Simulation summary

Sn3AuAs2 in Immm was studied in r2SCAN, where its width of the energy range where the principal components of Re ε differ in sign equals 0.00 eV and its ⟨ε2^inter⟩ (800–2500 nm) equals 73.
BaTeSe in Imm2 was studied in r²SCAN+rVV10, where its width of the energy range where the principal components of Re ε differ in sign equals 1.62 eV and its ⟨ε2^inter⟩ (800–2500 nm) equals 1.1.
ZnMo4Nb5 in P4/mmm was studied in r2SCAN, where its width of the energy range where the principal components of Re ε differ in sign equals 0.00 eV and its ⟨ε2^inter⟩ (800–2500 nm) equals 58.
Within r2SCAN, Sr2Mg3Ga2 in C2/m is found to have a width of the energy range where the principal components of Re ε differ in sign of 0.00 eV and a ⟨ε2^inter⟩ (800–2500 nm) of 35.